Formula	Space group	System	Theory	Remark	Migration barrier within the (001) plane [eV]	Upper bound on the 3D migration barrier [eV]	Energy of the highest solute–vacancy exchange transition state above the lowest-energy solute–vacancy pair [eV]
Ta₂C	P3̄m1, #164	Bi diffusing by the vacancy mechanism, substituting for Ta, as a complex with a vacant Ta site	RPBE on r2SCAN geometries	not checked against measurements; activation energies built on it missed their lab check	5.29	7.33	5.29
Ti₂N	P4₂/mnm, #136	Fe diffusing by the vacancy mechanism, substituting for Ti, as a complex with a vacant Ti site	RPBE on r2SCAN geometries	not checked against measurements; activation energies built on it missed their lab check	2.21	2.22	1.70